Simulation summary

KTb(SO4)2 (space group P-3m1) | hybrid DFT (HSE06) (remark: 4f levels left out) | computed least direct gap: 7.16 eV
Pd6Al2B (palladium aluminum boride) (space group P-62m) | DFT (r2SCAN) | bulk modulus: 182 GPa
Cu2Cr4Te3Se3 (space group P31m) | r2SCAN+rVV10 | formation energy: -0.40 eV per atom
Ni3CoO4 (nickel cobalt oxide) (space group Pm-3m) | DFT (r2SCAN) | magnetic moment: 0.00 μB per atom
K2MoF6 (space group I4/mmm) | DFT (r2SCAN) | computed least direct gap: 0.73 eV
K4MnN3 (space group C2/m) | DFT (r2SCAN) | magnetic moment: 0.00 μB per atom
Gd6CoTe2 (gadolinium cobalt telluride) (space group P-62m) | DFT (r2SCAN) | shear modulus: 24.5 GPa | Young's modulus: 64 GPa
CuCoO2 (copper cobalt oxide) (space group C2/m) | r2SCAN+U | largest atomic moment: 2.55 μB | lead of parallel spins over the best other order: -3 meV per magnetic atom